Simulation summary

1. N replacing O, plus added H, near the interface of an amorphous Al2O3 layer on amorphous InGaZn4O7, 2.2 Å from interface 1 on the amorphous InGaZn4O7 side: r2SCAN meta-GGA (remark: one site in one model; includes a wider rearrangement of the stack; the passivant doesn't stay bonded at the defect; not checked against measurements) H binding energy at fixed charge state q = +3 (free-atom reference, positive = bound) 3.48 eV
2. an N dangling bond (backed by two Si and one Ga) with added H near the interface of Si3N4 on the polar faces of GaN, 1.4 Å into the amorphous Si3N4 from interface 1, the Ga face, (0001), of GaN against Si3N4: r2SCAN meta-GGA (remark: one site in one model; a lower structure may be missing; not checked against measurements) H binding energy relative to the gas-phase atom (positive when bound, EF midway between the VBM and CBM of GaN) 3.66 eV, hydrogen binding energy referenced to the isolated atom in the n-type limit (Fermi energy at the CBM of GaN, positive if favorable) 2.48 eV
3. O vacancy with added H near the interface of SiO2 on the polar faces of 4H-SiC (model 3), 0.8 Å into a-SiO2 from interface 1, SiO2/4H-SiC(0001) (Si face): r2SCAN meta-GGA (remark: one site in one model; its depth differs with its charge; not checked against measurements) H binding energy at fixed charge state q = 0 (free-atom reference, positive = bound) 1.51 eV, hydrogen binding energy referenced to the isolated atom in the n-type limit (Fermi energy at the CBM of 4H-SiC, positive if favorable) 1.64 eV
4. V_O–H complex near the HfO2/GaN(0001) interface, HfO2/GaN interface #1 (Ga-polar, (0001)), 0.8 Å on the amorphous HfO2 side: HSE06 hybrid DFT (remark: one site in one model; includes a wider rearrangement of the stack; a lower structure may be missing; the passivant doesn't stay bonded at the defect; not checked against measurements) H binding energy at fixed charge state q = +2 (free-atom reference, positive = bound) 2.49 eV, hydrogen binding energy referenced to the free atom (Fermi energy at the GaN valence-band maximum, positive if favourable) 4.48 eV
5. oxygen-vacancy–hydrogen complex near the interface of an amorphous La2O3 film on amorphous SiO2, 6.0 Å from interface 1 on the amorphous SiO2 side: HSE06 hybrid DFT (remark: one site in one model; includes a wider rearrangement of the stack; not checked against measurements) H binding energy at fixed charge state q = +1 (free-atom reference, positive = bound) 4.23 eV, H binding energy at fixed charge state q = -1 (free-atom reference, positive = bound) 4.34 eV, detachment energy of hydrogen as a free atom when the Fermi level lies at midgap of amorphous La2O3 1.80 eV, energy released on binding a free H atom, with the Fermi level at the conduction-band minimum of amorphous La2O3 2.78 eV
6. C on O's site with added H near the interface of amorphous HfO2 on amorphous In3GaZn2O8, 6.4 Å into the amorphous In3GaZn2O8 from interface 2: HSE06 hybrid DFT (remark: one site in one model; includes a wider rearrangement of the stack; the passivant doesn't stay bonded at the defect; not checked against measurements) H binding energy at fixed charge state q = +6 (free-atom reference, positive = bound) 1.66 eV, H binding energy at fixed charge state q = +5 (free-atom reference, positive = bound) 4.73 eV, energy gain on capture of a free H atom (positive if bound), Fermi level at the a-In3GaZn2O8 valence band maximum 5.58 eV, detachment energy of hydrogen as a free atom when the Fermi level lies at midgap of amorphous In3GaZn2O8 4.45 eV, energy released on binding a free H atom, with the Fermi level at the conduction-band minimum of amorphous In3GaZn2O8 3.27 eV
7. an O vacancy with added H near the interface of HfO2 on Si(001), 6.5 Å into the amorphous HfO2 from interface 1, the upper (001) face of Si against HfO2: r2SCAN meta-GGA (remark: one site in one model; a lower structure may be missing; not checked against measurements) dissociation energy to release a free H atom with the Fermi level at the VBM of Si (positive if bound) 3.15 eV, energy gained on binding a free hydrogen atom when the Fermi level lies at silicon mid-gap 3.53 eV
8. C on Ga's site with added H near the interface of Al2O3 on cation-terminated In0.5Ga0.5As(001), 2.9 Å into In0.5Ga0.5As from interface 1 (cation-terminated top (001) face of In0.5Ga0.5As, in contact with Al2O3): HSE06 hybrid DFT (remark: one site in one model; the defect moves or rebonds away from this site; not checked against measurements) H binding energy at fixed charge state q = +2 (free-atom reference, positive = bound) 3.57 eV
9. O vacancy plus H close to the interface between SiO2 and a polar face of GaN, SiO2/GaN interface #1 (Ga-polar, (0001)), 2.5 Å on the amorphous SiO2 side: HSE06 hybrid DFT (remark: one site in one model; the passivant doesn't stay bonded at the defect; not checked against measurements) H binding energy at fixed charge state q = +1 (free-atom reference, positive = bound) 4.03 eV, hydrogen binding energy referenced to the isolated atom in the n-type limit (Fermi energy at the CBM of GaN, positive if favorable) 2.83 eV
10. near-interfacial O-DB (backed by 2 Hf, H added) in the amorphous HfO2/1L-WS2 stack, 1.4 Å from interface 2 on the amorphous HfO2 side: HSE06+D3(BJ) (remark: one site in one model; a lower structure may be missing; not checked against measurements) H binding energy at fixed charge state q = 0 (free-atom reference, positive = bound) 5.40 eV, energy released on binding a free H atom, Fermi level at the valence band maximum of monolayer WS2 5.32 eV, binding energy (positive if bound) relative to a free H atom, Fermi level at mid-gap of monolayer WS2 4.28 eV, binding energy (positive if bound) relative to a free H atom, Fermi level at the CBM of monolayer WS2 3.25 eV
11. C on N's site with added H near the interface of Al2O3 on GaN(0001), 1.5 Å into the GaN from interface 1, the Ga face, (0001), of GaN against Al2O3: HISS (remark: one site in one model; its depth differs with its charge; not checked against measurements) H binding energy at fixed charge state q = +1 (free-atom reference, positive = bound) 3.81 eV, H binding energy at fixed charge state q = 0 (free-atom reference, positive = bound) 3.91 eV, H binding energy relative to the gas-phase atom (positive when bound, EF midway between the VBM and CBM of GaN) 2.98 eV, hydrogen binding energy referenced to the isolated atom in the n-type limit (Fermi energy at the CBM of GaN, positive if favorable) 0.95 eV
12. oxygen-vacancy–hydrogen complex near the interface of an amorphous HfO2 film on amorphous Al2O3, 0.9 Å from interface 1 on the amorphous HfO2 side: r2SCAN meta-GGA (remark: one site in one model; a nearby site is lower; a lower state of another sort isn't counted; includes a wider rearrangement of the stack; not checked against measurements) H binding energy at fixed charge state q = +1 (free-atom reference, positive = bound) 3.98 eV
13. Au on Si's site with added H near the interface of SiO2 on Si0.75Ge0.25(001) strained to Si, z = 3.6 Å into Si0.75Ge0.25, with z = 0 at interface 1: HSE06 hybrid DFT (remark: one site in one model; not checked against measurements) H binding energy at fixed charge state q = +1 (free-atom reference, positive = bound) 1.96 eV, H binding energy at fixed charge state q = 0 (free-atom reference, positive = bound) 1.98 eV, H binding energy at fixed charge state q = -1 (free-atom reference, positive = bound) 1.86 eV, H binding energy at fixed charge state q = -2 (free-atom reference, positive = bound) 2.26 eV, hydrogen binding energy referenced to the free atom (Fermi energy at the Si0.75Ge0.25 valence-band maximum, positive if favourable) 1.98 eV, H binding energy relative to the gas-phase atom (positive when bound, EF midway between the VBM and CBM of Si0.75Ge0.25) 1.86 eV
14. oxygen-vacancy–hydrogen complex near the interface of an amorphous ZrO2 film on amorphous Al2O3, 0.6 Å from interface 1 on the amorphous ZrO2 side: r2SCAN meta-GGA (remark: one site in one model; a nearby site is lower; a lower state of another sort isn't counted; not checked against measurements) H binding energy at fixed charge state q = +1 (free-atom reference, positive = bound) 3.27 eV
15. an O vacancy with added H near the interface of amorphous Al2O3 on β-Ga2O3(-201), 6.0 Å into the β-Ga2O3 from interface 1: HSE06 hybrid DFT (remark: one site in one model; not checked against measurements) H binding energy at fixed charge state q = +1 (free-atom reference, positive = bound) 3.49 eV, binding energy (positive if bound) relative to a free H atom (Fermi level at the CBM of β-Ga2O3) 2.14 eV
16. N replacing O, plus added H, near the interface of an amorphous SiO2 layer on amorphous InGaZnO4, 6.5 Å from interface 1 on the amorphous InGaZnO4 side: HSE06 hybrid DFT (remark: one site in one model; not checked against measurements) H binding energy at fixed charge state q = 0 (free-atom reference, positive = bound) 4.41 eV, energy released on binding a free H atom, with the Fermi level at the conduction-band minimum of amorphous InGaZnO4 3.57 eV